crystal	space group	functional	volume [Å³/atom]
Bi6IO12	R-3	r2SCAN	15.9